Calculated properties

LDA predicts that monoclinic hafnium trisulphide (HfS3) [P21/m] (+1.8% shear strain between [100] and [010]) has a strain energy per atom of 0.695 meV atom⁻¹ and a shear stress component of 0.636 GPa.
GGA-PBEsol gives NaCaLuH6 [P-6] (at 5 GPa) a min. optical phonon freq. at Γ (imag. as negative) of 73.21 cm-1.
GGA-PBEsol gives LuIn3GaN5 [R3m] a B0 of 139 GPa.
GGA-PBEsol gives tetragonal ordered NaLiS0.5Se0.5 [P4mm] an elastic stiffness c33 of 61.08 GPa, an elastic stiffness c44 of 22.29 GPa, a Poisson's ratio νH in the Hill approximation of 0.232, a vL (polycrystal) of 5.025 km s⁻¹, a transverse wave speed cT in a polycrystalline solid of 2.968 km s⁻¹ and a θD from elastic constants of 369.4 K.
LDA gives PdGa2 [Fm-3m] an elastic stiffness c44 of 27.61 GPa, a Poisson's ratio νH in the Hill approximation of 0.416, a vL (polycrystal) of 4.299 km s⁻¹, a transverse wave speed cT in a polycrystalline solid of 1.627 km s⁻¹ and a θD from elastic constants of 215.5 K.
r²SCAN+D3(BJ)-ATM gives trigonal RbCdAsF6 [P312] (remark: doubtful) an effective mass of electrons of 3.31 m₀.
HSE gives Ba2AuIn3 [Cm] (+3% biaxial strain in the (001) plane) a calculated Eg of 0.00 eV.
GGA-PBEsol predicts that monoclinic Be3Zn3S2Se4 [Cm] has a calculated Eg of 2.33 eV.